First-principles data

Q: What does DFT (r2SCAN) give for neutral v(Cr) in CoRu2Cr (No. 123) (supercell of 32 atoms) (remark: doubtful)?
A: The DOS near E_F (about ±0.4 eV) is 1.003 states/eV per atom, the spin polarisation of the electronic states near the Fermi level is 0.73 %, the net spin magnetisation per cell is 1.283 μB and the maximum local spin moment is 2.707 μB.